First-principles data

r2SCAN+rVV10 predicts that PbSn₂GeTe₄ (Pm) has a bulk modulus B_0 of 26 GPa.
Boltzmann equation in the hybrid HSE06 predicts that post-titanite CaGe₂O₅ has a HSE06 BTE fraction of phonon thermal conductivity arising from intermode tunneling at 300 K of 6.28 %, a ratio of maximum to minimum directional lattice thermal conductivity at 300 K from the Boltzmann transport equation with HSE06 of 1.52, a lattice thermal conductivity along the least conductive direction at 300 K (BTE, HSE06) of 7.18 W/m·K, an avg. phonon linewidth/frequency (300 K, BTE, HSE06) of 1.33 % and a κ_l,avg (HSE06, T = 300 K) of 9.6 W/m·K.
Boltzmann equation in r2SCAN+U, with O's mass set to 32 gives VO (Pmmn) (temperature: 300, mass of: O, mass: 32.0) (remark: without scattering by spins) a κ_l,avg (300 K, BTE, r2SCAN+U, mass of one element modified) of 67.36 W/m·K, a phonon thermal conductivity κ_ph in the best heat-conducting direction at 300 K with the mass of one atomic species altered (Boltzmann transport, r2SCAN with a Hubbard U correction) of 81.90 W/m·K, a r2SCAN+U BTE phonon thermal conductivity κ_ph in the direction of poorest heat conduction at 300 K, with one element's atomic mass changed of 57.31 W/m·K, a lattice thermal conductivity anisotropy ratio κ_max/κ_min at 300 K (BTE, r2SCAN+U, one element's mass changed) of 1.43, a r2SCAN+U BTE mean phonon thermal conductivity κ_ph at 300 K with no isotope disorder and the mass of one element substituted of 67.56 W/m·K and an a-axis phonon thermal conductivity κ_ph at T = 300 K (Boltzmann transport, r2SCAN with Hubbard U, one element's mass artificially changed) of 81.90 W/m·K.
r2SCAN+U predicts that Mn5Ti3Ge2O20 (P2/m) has a G of 131 GPa and an elastic modulus of 334 GPa.
r2SCAN predicts that MnCo₂B₄ (Immm) has a mean linear thermal expansion coefficient at 300 K within the full quasi-harmonic approximation (r2SCAN) of 7.8 ×10⁻⁶ K⁻¹ and a percentage of the positive CTE contribution offset by negative-Grüneisen modes at 300 K (r2SCAN) of 0.00 %.
r2SCAN+rVV10 predicts that RbK2Bi2InS6 (P-3m1) has a G of 25 GPa and an elastic modulus of 64 GPa.
r2SCAN+rVV10 gives MgCd₂Sb₂ (I4₁/acd) a bulk modulus B_0 of 40 GPa.
Boltzmann equation in the hybrid HSE06, with Rb's mass set to 144 predicts that Rb₃Ca₂Mo₂O₈(AsO₄) (C2/c) (temperature: 300, mass of: Rb, mass: 144.0) has a wave-like tunneling fraction of κ_L at 300 K from the HSE06 Boltzmann transport equation with one element's atomic mass altered of 44.46 %, a proportion of heat-carrying phonon scattering due to 4-phonon interactions at 300 K (Peierls-Boltzmann equation, HSE06 hybrid functional, one element assigned a different mass) of 27.4 %, a phonon mean free path at 50% cumulative lattice thermal conductivity at 300 K (BTE, HSE06, one element's mass changed) of 4.1 nm, an a-axis phonon thermal conductivity κ_ph at T = 300 K from HSE06 Boltzmann transport with one element's mass artificially changed of 0.77 W/m·K, a b-axis lattice thermal conductivity κ_lat at 300 K with mass substitution on one element (HSE06, phonon BTE) of 0.58 W/m·K and a c-axis lattice thermal conductivity κ_l at T = 300 K from Boltzmann transport with the HSE06 hybrid functional and a modified mass for one element of 0.77 W/m·K.
r2SCAN, for the best-conducting or the mean polarisation predicts that TiMn₂ (P6₃/mmc) (remark: above a zero of ε1 at 0.39 eV that is too damped to count) has a lowest plasmon energy ħω_p (highest-conductivity or averaged polarization) of 16.25 eV.
HSE06+D3 gives SnSe (R3̄m) a heat of formation of -0.42 eV atom⁻¹. In experiments on SnSe (SOL-B), the formation enthalpy is -22.6 kcal/mol (298 K).
r2SCANh, of the electrons alone, at long wavelengths predicts that NdTiNbO₆ (P3) has a Δn of 0.239 and a real part of the refractive index of 2.103.
HSE06 gives Mg₂InPN₄ (Pmn2₁) a heat of formation of -0.74 eV atom⁻¹.
r2SCAN predicts that Nb₄MoSi₂P (I4/mcm) has a G of 114 GPa and an elastic modulus of 291 GPa.
r2SCAN predicts that DyMgB₄ (Cmmm) has a G of 153 GPa and an elastic modulus of 350 GPa.
AMSET (on r2SCAN's bands) predicts that spinel CdAl2O4 (Fd-3m) (wavelength: 213, thickness: 1000, diameter: 30, bias: 2, gap: G0W0, bands: semilocal) has an electron mobility in the photodiode of 242.2 cm²/(V s) and a μ_h (photodiode) of 27.3 cm²/(V s).
r2SCAN predicts that the (011) surface of Ti2MoSi (Ama2) has a γ_surf of 2.09 J/m2.
r2SCAN predicts that CaAgCdO₃ (P1̄) has a bulk modulus B_0 of 110 GPa.
r2SCAN+rVV10 gives ScGeS₃ (P3̄1m) a highest hole effective mass in any crystal direction of 1.91 mₑ, an energy separation between the highest and second-highest valence bands at the VBM k-point of 1.10 eV, a closest approach in energy of the top valence band to the next lower band around the VBM of 0.74 eV and a magnitude of the exchange splitting of the valence band edge of 0.00 eV.
r2SCAN+U predicts that BaLaFeO₄(1 0 0) surface (I4mm) has an ionization energy of 4.08 eV.
r2SCAN gives ZrV₂O₇ (Pa3̄) a heat of formation of -2.89 eV atom⁻¹.
r2SCAN predicts that ordered Ge₀.₅Si₀.₅C (P3m1) has a heat of formation of 0.06 eV atom⁻¹.
derived from AMSET without the carriers' screening of phonons (r2SCAN's bands fitted to HSE06's, with spin-orbit coupling), and from the phonons' Boltzmann equation (r2SCAN) gives Al₅C₃N (P6₃/mmc) a maximum n-type thermoelectric figure of merit at 900 K (κ_L scaled from 300 K) of 0.19.
r2SCAN+U+V (U and V by linear response) predicts that Mg₂TiCl₆ (P3̄1m) (element: Ti) has a largest atomic magnetic moment from r²SCAN+U+V of 1.61 μ_B.
r2SCAN gives Ba2SrC6F5 (P-6m2) a calculated band gap of 0.00 eV.